The (001) surface of monoclinic germanium dioxide (film 7.0 angstroms in thickness) was studied in DFT (LDA), where its EA equals 5.72 eV.